Calculated properties

| Crystal | Symmetry | System | Theory | Remark | Formation energy E_f [eV] |
|---|---|---|---|---|---|
| HgZnS2 | Pm | neutral S vacancy (site 5 of 6), 24-atom cell, from the pure elements | WC | - | 2.01 |
| Pt₂SnSSe₅ | P3m1 | neutral Pt vacancy (VPt) (next to 3 S and 3 Se), 36-atom cell, from the pure elements | MACE-MPA-0+D3(BJ) (machine-learned potential) | - | 3.15 |
| Ga₃BaSi | I4mm | neutral Si vacancy (VSi), 45-atom cell, from the pure elements | PBEsol | - | 1.18 |
| MoWV₂Te₈ | P3m1 | neutral Mo vacancy (Vac_Mo), 48-atom cell, from the pure elements | r2SCAN+rVV10 | doubtful | 3.37 |
| BaSi2 | P6/mmm | neutral S interstitial, 36-atom cell, Ba-rich | HSE06 | doubtful: it includes the strain energy of another functional's geometry | 0.58 |
| InAlScYN₄ | P2/m | neutral Y on the Sc site (YSc), 32-atom cell, from the pure elements | rSCAN | doubtful: it includes the strain energy of another functional's geometry | 0.84 |
| MnAt₂ | C2/m | neutral Cu at an interstitial site (Cuᵢ), 36-atom cell, At-rich | BEEF-vdW | doubtful | 2.03 |
| CuP₂ (copper diphosphide) | P2₁/c | neutral H at an interstitial site (Hᵢ), 24-atom cell, Cu-rich | PBEsol | - | 1.23 |
| NiLa₂ | C2/m | neutral O at an interstitial site (Oᵢ), 30-atom cell, La-rich | PBEsol | - | -3.60 |
| Al₆Ni₅Pt | P4/mmm | neutral Al vacancy (VAl) (site 2 of 3), 48-atom cell, from the pure elements | PET-OMat-S (machine-learned potential) | - | 1.79 |
| Cd7Se5Te2 | I-4m2 | neutral Se vacancy (site 2 of 3), 28-atom cell, from the pure elements | r2SCAN | doubtful: the cell's symmetry or starting geometry may have kept it from a lower structure | 2.99 |
| Ti₄N | Pm3̄m | neutral Ti vacancy (VTi) (12-fold site), 35-atom cell, N-rich | PBEsol | - | 1.29 |
| Nb₅HfC₄ | P1̄ | neutral Hf self-interstitial (Hfᵢ), 30-atom cell, from the pure elements | PET-OMAD-S (machine-learned potential) | doubtful: a label or description may not fit the structure that was computed | 5.29 |
| InPt₄La₂Si₃ | P4̄m2 | neutral Si vacancy (VSi) (4-fold site), 30-atom cell, from the pure elements | r2SCAN | - | 1.40 |
| Sr2Ir2O7 | Fd-3m | neutral Sr vacancy, 44-atom cell, from the pure elements | PBEsol | doubtful | 7.84 |
| Bi₂Sr₂O₂Te₃ | C2/m | neutral O vacancy (VO), 27-atom cell, from the pure elements | HSE06 | doubtful: it includes the strain energy of another functional's geometry | 3.45 |
| AlSm₃C | Pm3̄m | neutral C vacancy (VC), 40-atom cell, from the pure elements | MACE-MPA-0 (machine-learned potential) | - | 0.61 |
| MoWSnS₆ | - | neutral Sn on the S site (SnS) (next to 2 Mo and 1 W) in a sheet, 27-atom cell, from the pure elements | vdW-DF2 | doubtful: it includes the strain energy of another functional's geometry | 1.76 |
| SnTiZr | P31m | neutral Ti vacancy (VTi), 27-atom cell, from the pure elements | r2SCAN | - | 1.76 |
| Co₇PdSi₂Ge₂ | Pm | neutral Co vacancy (VCo) (site 2 of 7), 24-atom cell, from the pure elements | HSE06 | doubtful: it includes the strain energy of another functional's geometry | 0.57 |
| Mo₂TlO₂Cl₇ | P1̄ | neutral Mo self-interstitial (Moᵢ), 24-atom cell, from the pure elements | r2SCAN | doubtful: it includes the strain energy of another functional's geometry | 1.19 |
| Bi₂KSbO₆ | R3 | neutral K vacancy (VK), 40-atom cell, from the pure elements | PBEsol | - | 3.41 |
| CuRhMg₂Ba₄ | P6̄m2 | neutral Rh on the Mg site (RhMg) (next to 3 Cu), 32-atom cell, from the pure elements | vdW-DF2 | doubtful: it includes the strain energy of another functional's geometry | -0.93 |
| Ga₄PAs₂Sb | Amm2 | neutral Ga vacancy (VGa) (next to 2 As, 1 P and 1 Sb), 32-atom cell, from the pure elements | PET-OMat-S (machine-learned potential) | - | 2.31 |